First-principles data

PBEsol predicts that a (100)-oriented surface of ordered Zr0.5Ti0.5Sn in Pmn21 (8.5 Å film) has a work function of 3.94 eV.